First-principles data

crystal & space group & system & theory & result \\
\hline
Hf1 O4 Zr1 & Cmmm & +1.5% biaxial strain in the (100) plane, other dimensions held & r²SCAN & mean distance to the nearest neighbour 2.100 Å; shortest distance from Hf to its first shell of neighbours 2.084 Å; longest distance from Hf to its first shell of neighbours 2.115 Å \\
Ge1 Mg1 Se4 Zn1 & I-4 & on the lattice of ZnCdGeSe4 & r²SCAN & mean distance to the nearest neighbour 2.418 Å; mean distance from the Mg site to its 4 nearest neighbours 2.597 Å \\
LaAgAlIn & F-43m & on the lattice of LaAgZnIn & r²SCAN & mean distance to the nearest neighbour 3.086 Å; mean distance from the Al site to its 8 nearest neighbours 3.086 Å \\
Mg2Cd3S4Te & R3m & on the lattice of Mg2Zn3S4Te & r²SCAN & mean distance to the nearest neighbour 2.415 Å; mean distance from the Cd site to its 4 nearest neighbours 2.436 Å \\
Sc3Sb2Se & Immm & -3.6% uniaxial strain along [100], other dimensions held & r²SCAN & mean distance to the nearest neighbour 2.795 Å; shortest distance from Se to its first shell of neighbours 2.744 Å; longest distance from Se to its first shell of neighbours 2.885 Å \\
chalcopyrite CdSnP2 & I-42d & +4.5% shear strain between [110] and [001] & HSE06 & mean distance to the nearest neighbour 2.523 Å; shortest distance from Sn to its first shell of neighbours 2.502 Å; longest distance from Sn to its first shell of neighbours 2.537 Å \\
Pb1 Se6 Sn5 & C2/m & +2.4% shear strain between [001] and [010] & r²SCAN & mean distance to the nearest neighbour 2.981 Å; shortest distance from Pb to its first shell of neighbours 3.046 Å; longest distance from Pb to its first shell of neighbours 3.088 Å \\
Ag1 Cu1 Sb1 & F-43m & -4.5% biaxial strain in the (001) plane, other dimensions held & r²SCAN & mean distance to the nearest neighbour 2.587 Å; shortest distance from Sb to its first shell of neighbours 2.587 Å; longest distance from Sb to its first shell of neighbours 2.587 Å \\
Ir3 Mg1 & Cmmm & on the lattice of Ir3Zn & r²SCAN & mean distance to the nearest neighbour 2.698 Å; mean distance from the Mg site to its 12 nearest neighbours 2.708 Å \\
Au1 Ir3 & Cmmm & on the lattice of Pt3Au & r²SCAN & mean distance to the nearest neighbour 2.791 Å; mean distance from the Ir site to its 12 nearest neighbours 2.816 Å \\
Ba1 Pd1 Zn2 & R-3m & +3.6% biaxial strain in the (0001) plane, other dimensions held & r²SCAN & mean distance to the nearest neighbour 2.825 Å; shortest distance from Ba to its first shell of neighbours 3.270 Å; longest distance from Ba to its first shell of neighbours 3.888 Å \\
V3Ag & Cmmm & on the lattice of V3Zn & r²SCAN & mean distance to the nearest neighbour 2.527 Å; mean distance from the Ag site to its 14 nearest neighbours 2.817 Å \\